One impact of a neutral 50 eV Ar atom on bare Si(100)-p(2×2) surface with asymmetric dimers (incident at 55° from the normal, on a line that passes 0.80 Å from Si at the top and 1.31 Å from Si 1.4 Å below the top, slab at 0 K, at the moment of the greatest force on the projectile) was studied in r²SCAN molecular dynamics (remark: one trajectory, not a mean), where its force on the bombarding species equals 49.9 eV/Å, its instantaneous distance of the projectile from the nearest silicon atom equals 1.45 Å, its vertical distance of the projectile below the host's top atom (negative above it) equals -1.11 Å and its kinetic energy E_kin of the bombarding particle equals 31.73 eV.
Within r²SCAN molecular dynamics, one impact of a neutral 6.8 eV Xe atom on clean Pt(111) (θi = 30° from the normal, impact parameters b1 = 0.92 Å and b2 = 1.86 Å (both top-layer Pt), Ts = 0 K, at F_max on the projectile) (remark: one trajectory, not a mean) is found to have a force on the bombarding species of 11.7 eV/Å, an instantaneous distance of the projectile from the nearest platinum atom of 2.18 Å, a vertical distance of the projectile below the host's top atom (negative above it) of -1.66 Å and a kinetic energy E_kin of the bombarding particle of 1.72 eV.